{"compound": "bare C54-TiSi2(001)", "system": "surface Ti atom (bonded to 2 H and 8 Si; level with the adsorbate-free surface's top heavy atom) beside intact adsorbed H2, coverage 0.64 per nm²", "method": "RPBE ΔSCF on r2SCAN+rVV10 geometries", "remark": "its lab check passed, but had no case like this; the thin slab distorts; the surface is metastable, as it has a lower form", "Ti 2p3/2 chemical shift referenced to the substrate's own Ti 2p3/2 line [eV]": 0.35}
{"compound": "clean TiN(100)", "system": "surface Ti atom (bonded to 5 N, and to O of the adsorbate; 0.5 Å above the adsorbate-free surface's top heavy atom) beside reacted N2O (split into N2 (on Ti) and O (on Ti)), adsorbate coverage of 0.86 per nm²", "method": "RPBE ΔSCF on r2SCAN+rVV10 geometries", "remark": "its lab check passed, but had no case like this; other products may be lower", "Ti 2p3/2 chemical shift referenced to the substrate's own Ti 2p3/2 line [eV]": 0.28}